First-principles data

At the scalar-relativistic MP2 level, an isolated pair of neutral B and Sr atoms (lowest electronic state found, relative to the separate atoms) (remark: not checked against measurements) shows an interaction energy (0.125 Å apart) of 8974.5 eV, an interaction energy (0.15 Å apart) of 6476.4 eV, an interaction energy (0.2 Å apart) of 3746.2 eV, an interaction energy (0.25 Å apart) of 2419.2 eV, an interaction energy (0.3 Å apart) of 1666.5 eV and an interaction energy (0.35 Å apart) of 1165.1 eV.
At the scalar-relativistic LDA level, an isolated system of one neutral cadmium atom and one neutral lanthanum atom (lowest-energy state found, with respect to the isolated atoms) (remark: not checked against measurements) shows an interaction energy (0.8 Å apart) of 718.1 eV, an interaction energy (0.9 Å apart) of 448.7 eV, an interaction energy (1 Å apart) of 280.4 eV, an interaction energy (1.1 Å apart) of 178.2 eV, an interaction energy (1.2 Å apart) of 116.0 eV and an interaction energy (1.3 Å apart) of 77.35 eV.
According to scalar-relativistic PBE0, an isolated system of one neutral nitrogen atom and one neutral tungsten atom (lowest-energy state found, with respect to the isolated atoms) (remark: not checked against measurements) has an interaction energy (0.5 Å apart) of 771.0 eV, an interaction energy (0.6 Å apart) of 424.1 eV and an interaction energy (0.7 Å apart) of 238.3 eV.
According to scalar-relativistic CCSD(T), an isolated system of one neutral rhodium atom and one neutral tantalum atom (lowest-energy state found, with respect to the isolated atoms) (remark: not checked against measurements; less sure, as one determinant describes the pair poorly) has an interaction energy (0.8 Å apart) of 632.8 eV.
At the scalar-relativistic CCSD(T) level, an isolated system of one neutral krypton atom and one neutral mercury atom (lowest-energy state found, with respect to the isolated atoms) (remark: not checked against measurements) shows an interaction energy (1.1 Å apart) of 162.9 eV, an interaction energy (1.2 Å apart) of 107.2 eV, an interaction energy (1.3 Å apart) of 71.95 eV, an interaction energy (1.4 Å apart) of 49.07 eV, an interaction energy (1.5 Å apart) of 33.89 eV and an interaction energy (1.6 Å apart) of 23.67 eV.
According to scalar-relativistic Hartree-Fock, an isolated system of one neutral sulfur atom and one neutral iodine atom (lowest-energy state found, with respect to the isolated atoms) (remark: not checked against measurements) has an interaction energy (0.6 Å apart) of 927.9 eV, an interaction energy (0.7 Å apart) of 559.7 eV, an interaction energy (0.8 Å apart) of 351.1 eV, an interaction energy (0.9 Å apart) of 231.7 eV, an interaction energy (1 Å apart) of 157.8 eV and an interaction energy (1.1 Å apart) of 108.9 eV.
According to scalar-relativistic Hartree-Fock, an isolated system of one neutral niobium atom and one neutral xenon atom (lowest-energy state found, with respect to the isolated atoms) (remark: not checked against measurements) has an interaction energy (0.35 Å apart) of 8539.0 eV, an interaction energy (0.4 Å apart) of 5875.7 eV, an interaction energy (0.45 Å apart) of 4232.6 eV, an interaction energy (0.5 Å apart) of 3154.5 eV, an interaction energy (0.6 Å apart) of 1826.1 eV and an interaction energy (0.7 Å apart) of 1069.0 eV.
At the scalar-relativistic MP2 level, an isolated system of one neutral copper atom and one neutral lutetium atom (lowest-energy state found, with respect to the isolated atoms) (remark: not checked against measurements) shows an interaction energy (1.5 Å apart) of 11.49 eV, an interaction energy (1.6 Å apart) of 6.806 eV, an interaction energy (1.8 Å apart) of 1.500 eV, an interaction energy (2 Å apart) of -0.932 eV and an interaction energy (2.2 Å apart) of -2.019 eV.
According to scalar-relativistic r2SCAN, an isolated pair of neutral Na and Zr atoms (lowest electronic state found, relative to the separate atoms) (remark: not checked against measurements) has an interaction energy (0.5 Å apart) of 911.0 eV, an interaction energy (0.6 Å apart) of 512.2 eV and an interaction energy (0.7 Å apart) of 297.9 eV.
According to scalar-relativistic LDA, an isolated system of one neutral boron atom and one neutral technetium atom (lowest-energy state found, with respect to the isolated atoms) (remark: not checked against measurements) has an interaction energy (0.9 Å apart) of 50.90 eV, an interaction energy (1 Å apart) of 28.25 eV, an interaction energy (1.1 Å apart) of 13.95 eV, an interaction energy (1.2 Å apart) of 5.285 eV, an interaction energy (1.3 Å apart) of 0.124 eV and an interaction energy (1.4 Å apart) of -2.907 eV.
At the scalar-relativistic CCSD(T) level, an isolated system of one neutral barium atom and one neutral iridium atom (lowest-energy state found, with respect to the isolated atoms) (remark: not checked against measurements) shows an interaction energy (0.45 Å apart) of 6267.3 eV, an interaction energy (0.5 Å apart) of 4527.2 eV, an interaction energy (0.7 Å apart) of 1449.3 eV, an interaction energy (1 Å apart) of 336.0 eV and an interaction energy (1.1 Å apart) of 209.6 eV.
According to scalar-relativistic LDA, an isolated pair of neutral Fe and Y atoms (lowest electronic state found, relative to the separate atoms) (remark: not checked against measurements) has an interaction energy (0.6 Å apart) of 918.6 eV, an interaction energy (0.7 Å apart) of 522.8 eV, an interaction energy (0.8 Å apart) of 289.4 eV, an interaction energy (0.9 Å apart) of 163.6 eV, an interaction energy (1 Å apart) of 94.08 eV and an interaction energy (1.1 Å apart) of 53.93 eV.
At the scalar-relativistic Hartree-Fock level, an isolated pair of neutral He and Rh atoms (lowest electronic state found, relative to the separate atoms) (remark: not checked against measurements) shows an interaction energy (1.3 Å apart) of 4.605 eV, an interaction energy (1.4 Å apart) of 3.151 eV, an interaction energy (1.5 Å apart) of 2.121 eV, an interaction energy (1.6 Å apart) of 1.474 eV, an interaction energy (1.8 Å apart) of 0.797 eV and an interaction energy (2 Å apart) of 0.492 eV.
According to scalar-relativistic CCSD(T), an isolated pair of neutral P and Tc atoms (lowest electronic state found, relative to the separate atoms) (remark: not checked against measurements) has an interaction energy (0.5 Å apart) of 1205.7 eV, an interaction energy (0.6 Å apart) of 691.5 eV, an interaction energy (0.7 Å apart) of 423.9 eV, an interaction energy (0.8 Å apart) of 267.8 eV, an interaction energy (0.9 Å apart) of 168.9 eV and an interaction energy (1 Å apart) of 104.5 eV.
At the scalar-relativistic ωB97M-V level, an isolated system of one neutral zinc atom and one neutral strontium atom (lowest-energy state found, with respect to the isolated atoms) (remark: not checked against measurements) shows an interaction energy (1.2 Å apart) of 57.11 eV, an interaction energy (1.3 Å apart) of 39.09 eV, an interaction energy (1.4 Å apart) of 27.29 eV, an interaction energy (1.5 Å apart) of 19.50 eV, an interaction energy (1.6 Å apart) of 14.31 eV and an interaction energy (1.8 Å apart) of 8.335 eV.
At the scalar-relativistic r2SCAN level, an isolated pair of neutral Li and Lu atoms (lowest electronic state found, relative to the separate atoms) (remark: not checked against measurements) shows an interaction energy (1.5 Å apart) of 4.551 eV, an interaction energy (1.6 Å apart) of 3.190 eV, an interaction energy (1.8 Å apart) of 1.509 eV, an interaction energy (2 Å apart) of 0.560 eV, an interaction energy (2.2 Å apart) of 0.023 eV and an interaction energy (2.4 Å apart) of -0.238 eV.